Calculated properties

According to r2SCAN, trigonal Ti3Nb2Mn6Zn (P-3m1) has a formation energy of -0.06 eV per atom.
According to r2SCAN, Y2CuHfO6 (Pc) has a formation energy of -3.21 eV per atom.
According to r2SCAN, orthorhombic HfAl3Si (Cmcm) has a formation energy of -0.30 eV per atom.
At the r2SCAN+U level, CaBiFeO4 (P21/c) shows a formation energy of -2.05 eV per atom.